Computed values

| Compound | Space group | Theory | Result |
|---|---|---|---|
| orthorhombic W₂IrRh | Cmmm | DFT-r2SCAN | lattice constant a 5.495 Å; lattice constant b 7.809 Å; lattice constant c 2.753 Å; density 18.64 g/cm³; mean distance to the nearest neighbour 2.747 Å |
| monoclinic Cd₂SiGeP₂Bi₂ | C2 | HISS | mean electron mass 0.04 electron masses |